Calculated properties

At the r2SCAN+U level, monoclinic barium iron tin oxide (Ba₃Fe₁₀SnO₂₀) (C2/m, No. 12) shows a Ba 5p orbital occupancy per atom of 5.9, a Ba 5p-band center vs. VBM (occupied states) of -10.85 eV, a Fe 3d orbital occupancy per atom of 5.7, a Fe 3d-band center vs. VBM (occupied states) of -4.97 eV, a Sn 5s orbital occupancy per atom of 0.6 and a Sn 5s-band center vs. VBM (occupied states) of -6.28 eV.
According to HSE06, cubic K₂PoTeO₆ (Fm-3m, No. 225) has a calculated direct band gap of 3.22 eV, a calculated energy gap including spin-orbit interaction of 1.69 eV and a calculated lowest direct bandgap including spin-orbit interaction of 2.96 eV.
According to r²SCAN, triclinic ZnCaSi₃O₈ (P-1, No. 2) has a convex hull distance ΔE_hull of 4 meV/atom, a cohesive energy (E_coh) of 6.01 eV/atom and a ρ of 3.13 g/cm3.
At the r2SCAN+rVV10 level, monoclinic potassium gold iodide (K₂AuI) (P2₁/m, No. 11) shows a nearest-neighbour Au–Au distance of 2.92 Å, a shortest K–Au bond length of 3.36 Å and a shortest K–I bond length of 3.39 Å.
At the r²SCAN level, tetragonal Pd₂PuGeSi (I4mm, No. 107) shows a mean Pu Bader volume of 20.7 Å³, a mean Pd Bader volume of 18.4 Å³, a mean Ge Bader volume of 17.6 Å³ and a mean Si Bader volume of 14.5 Å³.
At the r²SCAN level, tetragonal nickel tin germanide (Ni₉SnGe₂) (P4/mmm, No. 123) shows a shortest Ni–Ge bond length of 2.48 Å, a nearest-neighbour Ni–Ni distance of 2.49 Å and a shortest Ni–Sn bond length of 2.54 Å.
According to r²SCAN, Ta2NbSb (P42/mmc) has a K_0 of 193 GPa.
According to r2SCAN+rVV10, monoclinic sodium protactinium hafnium selenide (Na₂Pa₂HfSe₆) (C2/m, No. 12) has a shortest Hf–Se bond length of 2.72 Å, a shortest Pa–Se bond length of 2.86 Å and a shortest Na–Se bond length of 2.93 Å.